| Compound | Symmetry | Case | Theory | Result |
|---|---|---|---|---|
| Pb3Ti2O7 | Cmc21 | - | HSE06 | computed least direct gap 3.60 eV |
| Co$_{4}$Fe$_{3}$Si | R-3m | - | r2SCAN, from the optical spectrum | plasma energy of the free electrons 5.70 eV |
| Sr$_{3}$Ge$_{2}$O$_{7}$ | I4/mmm | temperature: 300 | Boltzmann equation in the hybrid HSE06 | mean lattice thermal conductivity at 300 K by the Boltzmann equation in HSE06 7.38 W/(m K); lattice thermal conductivity in its worst direction at 300 K by the Boltzmann equation in HSE06 4.80 W/(m K); ratio of the best direction's lattice thermal conductivity to the worst's at 300 K by the Boltzmann equation in HSE06 1.81; mean width of the phonons, as a share of their frequency, at 300 K by the Boltzmann equation in HSE06 2.50 %; share of the lattice thermal conductivity that is tunnelling between modes at 300 K by the Boltzmann equation in HSE06 7.00 % |
| Cu$_{5}$Ge$_{3}$ | P6$_{3}$/mcm | - | r2SCAN+rVV10 | net moment 0.00 μB per atom |
| HgMg$_{2}$Te$_{3}$ | Cc | - | r2SCAN+rVV10 | lattice thermal conductivity in its best direction at 300 K by the Boltzmann equation in r2SCAN 1.28 W/(m K) |
| Ag2MgGeO4 | Pc | - | HSE06 | computed band gap 2.16 eV |
| AuNaP | Cmce | - | r2SCAN+rVV10 | net moment 0.00 μB per atom |
| SnPt$_{2}$Tb | P6$_{3}$/mmc | - | r2SCAN | product of λ and the phonons' mean square energy in r2SCAN 54 meV²; logarithmic mean energy of the phonons that couple in r2SCAN 11.1 meV |